Cr2VTiC2 (#99)
functional: SevenNet-0 (machine-learned potential)
bulk modulus: 304 GPa

NbTaZrN3 (#12)
functional: GGA-PBE
volume: 11.2 Å³ per atom

ordered Cd0.5Zn0.5S (#156), +2% [11-20] uniaxial strain
functional: GGA-PBE
volume: 23.2 Å³ per atom

NbW3S8 (P-6m2)
functional: SCAN
density of states within about 0.4 eV of the Fermi level: 0.183 states/eV per atom

SnZrS2Se2, 2D slab, uniaxial strain of +2% parallel to the shortest primitive vector, no Poisson relaxation
functional: optB88-vdW
electron affinity: 6.03 eV

ordered GeZr0.5Ti0.5O3 (#160), -1.2% [0001] uniaxial strain
functional: GGA-PBEsol
theoretical band gap: 2.39 eV

GeScGaS4 (#119)
functional: GGA-PBEsol
density of states within about 0.2 eV of the Fermi level: 0.192 states/eV per atom

Ge2BiSb3Te8 (#160)
functional: rev-vdW-DF2
lattice constant a: 4.300 Å
lattice constant c: 82.67 Å
density: 6.548 g/cm³
mean distance to the nearest neighbour: 3.007 Å
shortest distance from Te to its first shell of neighbours: 2.857 Å
longest distance from Te to its first shell of neighbours: 3.265 Å